First-principles data

[LDA] Zr₂Se₃Te in C2/m, #12, neutral Te vacancy, 36-atom simulation cell, with respect to the elemental phases (remark: doubtful: it includes the strain energy of another functional's geometry): formation enthalpy = 2.15 eV
[PET-OMat-S (machine-learned potential)] Sc₄ZrO in P-1, #2, neutral He interstitial defect, 36-atom simulation cell, with respect to the elemental phases: formation enthalpy = 0.64 eV
[r²SCAN] BaAg₆In₆ in C2/m, #12, neutral In vacancy (site 2 of 3), 26-atom simulation cell, with respect to the elemental phases: formation enthalpy = 1.15 eV
[rVV10] Mo₄SSe₃Te₄ in P1, #1, neutral Te vacancy (site 4 of 4), 24-atom simulation cell, with respect to the elemental phases (remark: doubtful: it relaxed to a cell whose proportions differ from the given one's by over 8%): formation enthalpy = 1.97 eV
[r²SCAN] Ba₂CuGe₃ in Fmmm, #69, neutral Ge vacancy (site 1 of 2), 24-atom simulation cell, with respect to the elemental phases: formation enthalpy = 1.96 eV
[HSE] Cd₂HgZn₂Te₅ in Cm, #8, neutral Cd vacancy (site 2 of 2), 30-atom simulation cell, with respect to the elemental phases (remark: doubtful: it includes the strain energy of another functional's geometry): formation enthalpy = 2.97 eV
[r²SCAN] Mo₁₂Ir₂PtAl in Pmm2, #25, neutral H interstitial defect, 32-atom simulation cell, with respect to the elemental phases: formation enthalpy = 0.40 eV
[vdW-DF2] InGa₆P₂As₅ in Imm2, #44, neutral As vacancy (site 1 of 5), 28-atom simulation cell, with respect to the elemental phases (remark: doubtful: it includes the strain energy of another functional's geometry): formation enthalpy = 1.06 eV
[LDA] Cs2LiCoC6N6 in Fm-3m, neutral C vacancy, 32-atom cell, from the pure elements (remark: doubtful: it includes the strain energy of another functional's geometry): formation enthalpy = 2.40 eV
[r²SCAN] BaHf4S8 in R-3m, neutral Hf interstitial, 26-atom cell, from the pure elements: formation enthalpy = 1.89 eV
[r²SCAN] ScIn₃Ga₂N₆ in P3m1, #156, neutral Sc-on-Ga antisite defect (site 1 of 2), 36-atom simulation cell, with respect to the elemental phases: formation enthalpy = -2.88 eV
[r2SCAN+SOC] HfZrBi in I4mm, #107, neutral Zr-on-Bi antisite defect, 27-atom simulation cell, with respect to the elemental phases (remark: doubtful: it includes the strain energy of another functional's geometry): formation enthalpy = 1.20 eV